Calculated properties

Within DFT (LDA), ordered Cd<sub>0.25</sub>Hg<sub>0.5</sub>Zn<sub>0.25</sub>O (Cmmm) is found to have a density of states within about 0.2 eV of the Fermi energy of 0.171 states/eV per atom.
Within DFT-PBEsol, MgLa2NbO6 (R-3) is found to have a density of states within about 0.2 eV of the Fermi energy of 0.481 states/eV per atom.
MoAu<sub>7</sub> (P-6m2) was studied in AM05, where its density of states within about 0.2 eV of the Fermi energy equals 0.644 states/eV per atom.
Within DFT-PBEsol, F6 Na1 Rh1 (R3̄) (+0.5% biaxial strain parallel to (0001)) is found to have a density of states within about 0.2 eV of the Fermi energy of 0.901 states/eV per atom, an electron spin polarization in an energy window around E<sub>F</sub> of -100 %, a largest local magnetic moment (spin contribution) of 1.190 μ_B and a mean in-plane stress (negative in compression) of 0.043 GPa.
Within AM05, Ti<sub>2</sub>W<sub>3</sub>Ni (C2) (at 8 GPa) is found to have a density of states within about 0.2 eV of the Fermi energy of 0.934 states/eV per atom.
Within hybrid DFT (HSE06), MoGaO2 (R-3m) is found to have a density of states within about 0.2 eV of the Fermi energy of 0.190 states/eV per atom and a mean Fermi velocity ⟨v<sub>F</sub>⟩ of 9.103 10⁵ m/s.
Ca<sub>5</sub>PdAg<sub>4</sub> (P4/mmm) (+0.5% uniaxial strain along [100]) was studied in hybrid DFT (HSE06), where its density of states within about 0.2 eV of the Fermi energy equals 0.465 states/eV per atom, its elastic strain energy equals 0.102 meV per atom and its axial stress under uniaxial loading (tensile positive) equals 0.243 GPa.
Within r²SCAN+SOC, In3As2Sb (Immm) is found to have a density of states within about 0.2 eV of the Fermi energy of 0.512 states/eV per atom.
Within AM05, WCo<sub>3</sub> (Pm-3n) (spins ferromagnetic) is found to have a density of states within about 0.2 eV of the Fermi energy of 1.153 states/eV per atom, an electron spin polarization in an energy window around E<sub>F</sub> of -76.96 % and a largest local magnetic moment (spin contribution) of 0.937 μ_B.
Hf<sub>2</sub>Rh<sub>3</sub> (I4/mmm) was studied in DFT (r2SCAN), where its density of states within about 0.2 eV of the Fermi energy equals 0.577 states/eV per atom.
Within DFT (r2SCAN), Ir<sub>3</sub>Si (I4/mcm) (+3% biaxial strain in the (001) plane) is found to have a density of states within about 0.2 eV of the Fermi energy of 0.708 states/eV per atom, an elastic strain energy of 33.89 meV per atom and a mean in-plane stress (negative in compression) of 11.85 GPa.
Within DFT-PBEsol, MgPd<sub>5</sub>Ga<sub>2</sub> (I4/mmm) is found to have a density of states within about 0.2 eV of the Fermi energy of 0.346 states/eV per atom, a G<sub>Hill</sub> of 53.95 GPa, a modulus of elasticity (Hill average) of 145.0 GPa, a C11 of 216.8 GPa, a C12 of 110.8 GPa and a C13 of 137.6 GPa.
Co<sub>3</sub>AlS<sub>4</sub> (I-42m) was studied in DFT (r2SCAN), where its density of states within about 0.2 eV of the Fermi energy equals 0.433 states/eV per atom, its electron spin polarization in an energy window around E<sub>F</sub> equals -99.96 % and its largest local magnetic moment (spin contribution) equals 2.330 μ_B.
Within DFT-PBEsol, BaMoF<sub>6</sub> (R-3) (remark: doubtful: the average over energy may be far from the value at the Fermi level itself, and can even change the other way) is found to have a density of states within about 0.2 eV of the Fermi energy of 0.982 states/eV per atom.
Within DFT (LDA), NbV<sub>4</sub>Pd<sub>5</sub> (P4/mmm) is found to have a density of states within about 0.2 eV of the Fermi energy of 1.006 states/eV per atom.
BaRuPF (P4/nmm) (+2% uniaxial strain along [100], other dimensions held) was studied in DFT (LDA), where its density of states within about 0.2 eV of the Fermi energy equals 0.333 states/eV per atom.